Simulation summary

With hybrid DFT (HSE06), we obtain for a-La2O3/a-SiO2 interface with a nearby oxygen vacancy (a-SiO2 side, 1.6 Å from interface 1, site with 2 Si nearest neighbors, Fermi level at the valence band maximum of a-La2O3, O2 molecule reference) (remark: one site in one model; a nearby site is lower; a lower state of another sort isn't counted; not checked against measurements) a formation energy (charge +1) of 4.81 eV.
With RPBE//rev-vdW-DF2, we obtain for Ni(dmap) adsorbed on Al-terminated Ni2Al3(10-11) (dmap: 1-dimethylamino-2-propoxide) (remark: the same calculation in rev-vdW-DF2 missed its lab check) a formation energy (against Ni(s), CH4(g), H2O(g), NH3(g) and H2(g)) of 3.78 eV.
Calculations on c-C(CH2CH3)CH2CH2CH2CH2/Rh(100) with RPBE//rev-vdW-DF2 (remark: the same calculation in rev-vdW-DF2 missed its lab check) yield a formation energy (against CH4(g) and H2(g)) of 6.91 eV.
Calculations on TaCl adsorbed on Al-terminated Al3Ta(110) precovered with 17.2 Al per nm² (1.4 nm² cell) with r2SCAN+rVV10//rev-vdW-DF2 (remark: the same calculation in rev-vdW-DF2 missed its lab check on clean surfaces; the surface itself rearranges) yield a formation energy (against Ta(s), HCl(g) and H2(g)) of -0.52 eV and a change in adsorption energy from the clean surface (positive if weaker) of -0.24 eV.
With HISS, we obtain for near-interface O interstitial in SiO2/Si(111) (0.6 Å into Si from interface 1, q=0 bonding 2 Si, q=-2 bonding 2 Si, EF at VBM(Si), O2 molecule reservoir) (remark: one site in one model; its depth differs with its charge; not checked against measurements) a formation energy (charge -2) of 1.59 eV.
Calculations on RuH2(PF3) on Al/Ru-terminated RuAl(110) with RPBE//rev-vdW-DF2 (remark: the same calculation in rev-vdW-DF2 missed its lab check; a ligand is bound by another atom than usual; some starts fell apart, so it may be short-lived) yield a formation energy (against Ru(s), HF(g), PH3(g) and H2(g)) of -1.50 eV.
Calculations on near-interface H interstitial in SiO2/Ge(001) (0.4 Å into the amorphous SiO2 from interface 2, bonded to 1 O at charge +1, bonded to 1 O at charge -1, Fermi level at the VBM of Ge, against H2 molecules) with hybrid DFT (HSE06) (remark: one site in one model; not checked against measurements) yield a formation energy (charge +1) of -0.05 eV.
Calculations on CH3CH(CH3)O adsorbed on Co(0001) with optB88-vdW//rev-vdW-DF2 (remark: the same calculation in rev-vdW-DF2 missed its lab check) yield a formation energy (against CH4(g), H2O(g) and H2(g)) of 0.97 eV.